1. Mg<sub>2</sub>CoB<sub>6</sub> (Pbam, No. 55): DFT-r2SCAN Bader volume averaged over Mg sites 4.8 Å3, Bader volume averaged over Co sites 10.1 Å3, Bader volume averaged over B sites 9.8 Å3
2. Tl<sub>3</sub>Ce<sub>2</sub>BiSe<sub>6</sub> (C2/m, No. 12): r²SCAN+rVV10 Bader volume averaged over Tl sites 31.3 Å3, Bader volume averaged over Ce sites 21.5 Å3, Bader volume averaged over Bi sites 24.1 Å3, Bader volume averaged over Se sites 34.2 Å3
3. Ti<sub>4</sub>Pt<sub>2</sub>Ga<sub>5</sub> (P2/m, No. 10): DFT-r2SCAN Bader volume averaged over Ti sites 10.9 Å3, Bader volume averaged over Pt sites 20.5 Å3, Bader volume averaged over Ga sites 17.8 Å3
4. Ca2Y3Te6 (C2/m): r²SCAN+rVV10 Bader volume averaged over Ca sites 14.5 Å3, Bader volume averaged over Y sites 16.7 Å3, Bader volume averaged over Te sites 46.3 Å3
5. Zr6ON (P-31c): DFT-r2SCAN Bader volume averaged over Zr sites 20.4 Å3, Bader volume averaged over O sites 10.6 Å3, Bader volume averaged over N sites 11.8 Å3
6. Sr2PdAl3 (R-3m): DFT-r2SCAN Bader volume averaged over Sr sites 18.9 Å3, Bader volume averaged over Pd sites 28.4 Å3, Bader volume averaged over Al sites 22.6 Å3
7. Cr4SnGeC2 (P-6m2): DFT-r2SCAN Bader volume averaged over Cr sites 9.7 Å3, Bader volume averaged over Sn sites 22.9 Å3, Bader volume averaged over Ge sites 19.2 Å3, Bader volume averaged over C sites 10.8 Å3
8. Sc<sub>2</sub>W<sub>3</sub>O<sub>12</sub> (P2/c, No. 13): DFT-r2SCAN Bader volume averaged over Sc sites 8.6 Å3, Bader volume averaged over W sites 8.9 Å3, Bader volume averaged over O sites 13.4 Å3
9. LiMn<sub>5</sub>Cl<sub>12</sub> (C2/m, No. 12): r²SCAN+U+rVV10 Bader volume averaged over Li sites 3.7 Å3, Bader volume averaged over Mn sites 10.8 Å3, Bader volume averaged over Cl sites 28.6 Å3
10. Na<sub>2</sub>AcTcN<sub>4</sub> (Pmn2<sub>1</sub>, No. 31): DFT-r2SCAN Bader volume averaged over Na sites 9.3 Å3, Bader volume averaged over Ac sites 26.3 Å3, Bader volume averaged over Tc sites 12.4 Å3, Bader volume averaged over N sites 20.4 Å3
11. Mg<sub>4</sub>Ag<sub>4</sub>Ga<sub>3</sub> (C2/m, No. 12): DFT-r2SCAN Bader volume averaged over Mg sites 6.6 Å3, Bader volume averaged over Ag sites 24.0 Å3, Bader volume averaged over Ga sites 24.9 Å3
12. RbTlHg<sub>2</sub>Se<sub>4</sub> (I222, No. 23): r²SCAN+rVV10 Bader volume averaged over Rb sites 28.2 Å3, Bader volume averaged over Tl sites 24.9 Å3, Bader volume averaged over Hg sites 27.5 Å3, Bader volume averaged over Se sites 35.1 Å3
13. Sr2CaPdPt8 (R-3m): DFT-r2SCAN Bader volume averaged over Sr sites 16.7 Å3, Bader volume averaged over Ca sites 13.5 Å3, Bader volume averaged over Pd sites 19.0 Å3, Bader volume averaged over Pt sites 20.3 Å3
14. RuP<sub>3</sub>O<sub>9</sub> (P2<sub>1</sub>/c, No. 14): DFT-r2SCAN Bader volume averaged over Ru sites 12.0 Å3, Bader volume averaged over P sites 2.9 Å3, Bader volume averaged over O sites 16.2 Å3
15. CaAuScTe<sub>3</sub> (P2<sub>1</sub>/m, No. 11): r²SCAN+rVV10 Bader volume averaged over Ca sites 14.7 Å3, Bader volume averaged over Au sites 23.4 Å3, Bader volume averaged over Sc sites 11.7 Å3, Bader volume averaged over Te sites 37.9 Å3
16. ScNiPdZn (F-43m, No. 216): DFT-r2SCAN Bader volume averaged over Sc sites 9.9 Å3, Bader volume averaged over Ni sites 15.6 Å3, Bader volume averaged over Pd sites 19.6 Å3, Bader volume averaged over Zn sites 13.4 Å3